Computed values

formula & symmetry & system & functional & mean atomic volume [A^3/atom] \\
\hline
Ga$_{2}$Se$_{2}$S & Cm, #8 & -4.5% (100) biaxial strain & rVV10 & 23.0 \\
EuSb2O4I & P4/mmm & - & DFT-r2SCAN & 18.0 \\
CsZnAs & P63/mmc & - & mBEEF & 31.5 \\
RbScGeCl6 & P312 & biaxially strained by -0.75% in the (10-10) plane & DFT-PBEsol & 30.5 \\
Al$_{3}$GaN$_{2}$AsP & Cm, #8 & - & PET-OMat-S (machine-learned potential) & 15.8 \\
WPt$_{5}$ & P$\bar{6}$2m, #189 & at a pressure of 4.5 GPa & OFR2 & 14.9 \\
Sc3Zn2Ge & P-3m1 & - & DFT-PBEsol & 17.9 \\
Sc2CdIn & Fm-3m & - & AM05 & 21.5 \\
ordered In$_{0.25}$Ga$_{0.5}$Al$_{0.25}$P & Pmm2, #25 & - & SCAN & 21.5 \\
Ti3Zn & I4/mmm & - & DFT-r2SCAN & 16.1 \\
ordered Al$_{0.75}$Ga$_{0.25}$P$_{0.5}$As$_{0.5}$ & Amm2, #38 & - & DFT-r2SCAN & 21.6 \\
Hg$_{5}$Cu & P4/mmm, #123 & - & DFT-PBEsol & 20.7 \\